Simulation summary

Task: estimate the r2SCAN+rVV10 result for SrAg2SnSeS3 (space group No. 1).
Answer: Sn a-axis RMS displacement at 298 K 0.112 angstrom, root mean square displacement (RMSD) of Sn along the crystallographic b axis at 298 K 0.111 angstrom, u_rms of Sn along c at 298 K 0.110 angstrom, Se a-axis RMS displacement at 298 K 0.136 angstrom, root mean square displacement (RMSD) of Se along the crystallographic b axis at 298 K 0.120 angstrom and u_rms of Se along c at 298 K 0.129 angstrom

Q: What does r2SCAN+U give for VF2 (space group P42/mnm)?
A: The u_rms of V along c at 298 K is 0.076 angstrom, the rms displacement of V perpendicular to c at 298 K is 0.079 angstrom, the u_rms of F along c at 298 K is 0.092 angstrom and the rms displacement of F perpendicular to c at 298 K is 0.116 angstrom.

Q: What does r2SCAN+rVV10 give for Ca4MgTe5 (space group No. 166)?
A: The u_rms of Ca along c at 298 K is 0.109 angstrom, the rms displacement of Ca perpendicular to c at 298 K is 0.107 angstrom, the u_rms of Mg along c at 298 K is 0.132 angstrom, the rms displacement of Mg perpendicular to c at 298 K is 0.131 angstrom, the u_rms of Te along c at 298 K is 0.099 angstrom and the rms displacement of Te perpendicular to c at 298 K is 0.102 angstrom.

Task: estimate the DFT (r2SCAN) result for HfFe2Si2 (space group No. 57).
Answer: Hf a-axis RMS displacement at 298 K 0.057 angstrom, root mean square displacement (RMSD) of Hf along the crystallographic b axis at 298 K 0.065 angstrom, u_rms of Hf along c at 298 K 0.058 angstrom, Fe a-axis RMS displacement at 298 K 0.064 angstrom, root mean square displacement (RMSD) of Fe along the crystallographic b axis at 298 K 0.062 angstrom and u_rms of Fe along c at 298 K 0.065 angstrom